First-principles data

SevenNet-l3i5 (machine-learned potential) predicts that La5P4Sb (space group R-3m) has an incompressibility of 71 GPa.

HSE06 gives Ti3GeO (space group Pm-3m) (remark: doubtful) a net spin moment of 0.80 μB per atom.